Calculated properties

Compound & Symmetry & System & Method & Result & observed \\
\hline
2H-CuScO$_2$ & P6$_3$/mmc & - & GW (G₀W₀@PBEsol) & calculated bandgap energy 3.48 eV & CuScO2 (phase not stated): optical gap = 3.3 eV \\
In9Al2GaTe3Se9 & P31m & +2% biaxial strain in the (0001) plane & PBE+D3(BJ) & unit-cell edge length a 7.133 Å; unit cell dimension c 16.70 Å; theoretical density 5.078 g/cc; avg. NN distance r$_{NN}$ 2.671 Å; distance from gallium to the closest atom in its first coordination shell 2.635 Å; longest Ga–neighbour distance in the first coordination sphere 2.716 Å & - \\
NbTiN$_2$ & P4/mmm & (100) biaxial strain, ε = +1% & rev-vdW-DF2 & calculated bandgap energy 0.00 eV & - \\
Ti2CSn MAX phase & P63/mmc & +1.6% biaxial strain in the (0001) plane & PBEsol & wavenumber of the lowest-lying optical phonon at the Brillouin zone centre (negative if imaginary) 70.11 cm-1 & - \\